{"compound": "CoNiSi", "space_group": "F-43m", "method": "PBEsol", "bulk modulus [GPa]": 177}